DFT results

MgLa in contact with ZnS (001) | DFT-r2SCAN | interface energy E$_{int}$: -2.71 J/m²
SnSe (100) (Pnma)/Cu$_2$ZnSiTe$_4$ (103) (I$\bar{4}$2m) stack | r2SCAN+rVV10 with HSE06 band edges | valence band step from Cu$_2$ZnSiTe$_4$ to SnSe: -0.18 eV | conduction band step from Cu$_2$ZnSiTe$_4$ to SnSe: -0.08 eV
YPt$_3$ (100) (Pm$\bar{3}$m)/NdOCl (001) (P4/nmm) | r2SCAN+rVV10 (remark: this method failed a lab check: work of separation) | work of interfacial separation: 0.87 J/m²
Zr$_5$Si$_3$ in contact with 6H-SiC (000$\bar{1}$) | r2SCAN with HSE06 band edges (remark: this method failed its lab check) | electron barrier height: 0.78 eV | hole barrier height: 2.12 eV
In on AlN(10-10) | r2SCAN with HSE06 band edges (remark: this method failed its lab check) | electron barrier height: 2.39 eV | hole barrier height: 3.22 eV
I4/mmm La2BiO2(101) on P42/nmc ZrO2(101) | r2SCAN+rVV10 (remark: this method failed a lab check: work of separation) | work of interfacial separation: 1.12 J/m²
NbIr$_3$ (111) (Pm$\bar{3}$m)/PtS (112) (P4$_2$/mmc) | r2SCAN+rVV10 (remark: this method failed a lab check: work of separation) | work of interfacial separation: 2.91 J/m²
MgTe$_2$ (100) (Pa$\bar{3}$)/Ba$_2$ZnSb$_2$ (010) (Ibam) | r2SCAN+rVV10 | work of interfacial separation: 0.89 J/m² | shortest nearest-neighbor distance across the interface: 2.79 Å | interface dipole barrier: 2.20 eV
junction between YScO$_3$ and SrSnO$_3$, strained to KNbO$_3$ (001) | a dielectric-dependent hybrid + SOC (remark: this method failed a lab check: barrier for electrons) | conduction band step from YScO$_3$ to SrSnO$_3$: -2.788 eV
Cm B4C(010) on F-43m YNiSb(110) | r2SCAN+rVV10 with HSE06 band edges | valence band step from YNiSb to B$_4$C: -1.23 eV | conduction band step from YNiSb to B$_4$C: 2.15 eV
Pm-3m TmMg(100) on P31c Si3N4(10-10) | r2SCAN+rVV10 (remark: this method failed a lab check: work of separation) | work of interfacial separation: 3.83 J/m²
In (001) (I4/mmm)/GeTe (100) (Fm$\bar{3}$m) | r2SCAN+rVV10 (remark: this method failed a lab check: work of separation) | work of interfacial separation: 0.63 J/m²
junction between InGaSb (6.25% In) and AlAsSb (87.5% Sb), strained to GaSb (001) | HSE06 + SOC | conduction band step from In$_{0.0625}$Ga$_{0.9375}$Sb to AlAs$_{0.125}$Sb$_{0.875}$: 0.480 eV | valence band step from AlAs$_{0.125}$Sb$_{0.875}$ to In$_{0.0625}$Ga$_{0.9375}$Sb: 0.529 eV | calculated bandgap of In$_{0.0625}$Ga$_{0.9375}$Sb: 0.499 eV | calculated bandgap of AlAs$_{0.125}$Sb$_{0.875}$: 1.508 eV
Sr (111) bonded to SrO-terminated cubic perovskite-type SrTiO$_3$ (001) | r2SCAN+rVV10 with HSE06 band edges | electron barrier height: 0.14 eV
CsH (100) (Fm$\bar{3}$m)/BAs (110) (F$\bar{4}$3m) | r2SCAN+rVV10 | work of interfacial separation: 0.23 J/m² | shortest nearest-neighbor distance across the interface: 3.71 Å | interface dipole barrier: -1.31 eV
MgS0.125Te0.875/CdS0.1875Se0.125Te0.6875 on CdTe(001) | HSE06 + SOC | conduction band step from MgS$_{0.125}$Te$_{0.875}$ to CdS$_{0.1875}$Se$_{0.125}$Te$_{0.6875}$: -1.180 eV | valence band step from CdS$_{0.1875}$Se$_{0.125}$Te$_{0.6875}$ to MgS$_{0.125}$Te$_{0.875}$: -0.421 eV | calculated bandgap of MgS$_{0.125}$Te$_{0.875}$: 2.693 eV | calculated bandgap of CdS$_{0.1875}$Se$_{0.125}$Te$_{0.6875}$: 1.092 eV
PtF$_4$ (010) (Fdd2) covered by Ti (10$\bar{1}$1) (P6$_3$/mmc) | r2SCAN+rVV10 with HSE06 band edges (remark: this method failed a lab check: a barrier's change between two metals on one substrate) | electron barrier height: 1.14 eV | hole barrier height: 2.16 eV
largely disordered HfNi in contact with amorphous HfO$_2$, interfacial oxygen 7 nm⁻² | DFT-r2SCAN (remark: a learned potential made the glass) | work function of the separated electrode: 4.675 eV
Fm-3m Co2MnGe(100) on Fm-3m MgO(100) | r2SCAN+rVV10 | shortest nearest-neighbor distance across the interface: 2.01 Å | interface dipole barrier: 1.76 eV
HoO_x-layered amorphous SiO$_2$/largely crystalline HfO$_2$ stack | r2SCAN with HSE06's opening (remark: a learned potential made the glass; 4f levels left out) | calculated slab band-gap energy: 4.999 eV
CaWO$_4$ (001) (I4$_1$/a)/CdSe (11$\bar{2}$0) (P6$_3$mc) | r2SCAN+rVV10 | work of interfacial separation: 0.52 J/m² | shortest nearest-neighbor distance across the interface: 2.39 Å | interface dipole barrier: -0.37 eV
TiSb$_2$ (112) (I4/mcm)/CrB$_4$ (001) (Pnnm) | r2SCAN+rVV10 | work of interfacial separation: 2.88 J/m² | shortest nearest-neighbor distance across the interface: 2.39 Å | contact potential: -0.32 eV
crystalline Ta in contact with amorphous HfSiO$_4$, interfacial oxygen 4.5 nm⁻² | DFT-r2SCAN (remark: a learned potential made the glass) | work function of the separated electrode: 4.581 eV | work of adhesion W$_{ad}$ for rigid separation: 1.676 J/m²
single-layer WSi$_2$N$_4$/Ti (10$\bar{1}$0) interface | r2SCAN+rVV10 (remark: the sheet didn't stay whole) | work of adhesion W$_{adh}$ for rigid separation: 0.892 J/m² | vertical distance between the monolayer and the surface: 2.32 Å | contact work function: 3.975 eV | change in E$_{vac}$ after adding the 2D layer: -0.884 eV
Pt$_3$In in contact with Cd$_2$SeTe (110) | DFT-r2SCAN | interface energy E$_{int}$: 0.75 J/m²
Nb$_4$AlC$_3$ (0001) (P6$_3$/mmc)/Y$_2$MoO$_6$ (010) (C2/c) | r2SCAN+rVV10 (remark: this method failed a lab check: work of separation) | work of interfacial separation: 2.66 J/m²
PdF$_4$ (110) (Fdd2)/CrBr$_3$ (0001) (R$\bar{3}$) | r2SCAN+rVV10 | work of interfacial separation: 0.28 J/m² | shortest nearest-neighbor distance across the interface: 2.84 Å | interface dipole barrier: 2.23 eV
ZnSnP$_2$ (100) (I$\bar{4}$2d)/ZnSiAs$_2$ (100) (I$\bar{4}$2d) stack, fit 3 | r2SCAN+rVV10 with dielectric-dependent hybrid r2SCAN band edges (remark: not checked against measurements) | valence band step from ZnSiAs$_2$ to ZnSnP$_2$: -0.18 eV | conduction band step from ZnSiAs$_2$ to ZnSnP$_2$: -0.18 eV
Sb$_2$Te (0001) (P$\bar{3}$m1)/RuP$_2$ (010) (Pnnm) | r2SCAN+rVV10 | shortest nearest-neighbor distance across the interface: 2.55 Å | interface dipole barrier: -0.57 eV
AlP (110) (F$\bar{4}$3m)/ZnTe (110) (F$\bar{4}$3m) | r2SCAN+rVV10 | work of interfacial separation: 0.42 J/m² | shortest nearest-neighbor distance across the interface: 2.33 Å | interface dipole barrier: 0.11 eV
P-6m2 TaN(10-10) on P42/mnm MgF2(100) | r2SCAN+rVV10 with HSE06 band edges (remark: this method failed a lab check: a barrier's change between two metals on one substrate) | electron barrier height: 4.13 eV | hole barrier height: 5.50 eV
TaPd$_2$ in contact with InP (110) | DFT-r2SCAN | interface energy E$_{int}$: 0.57 J/m²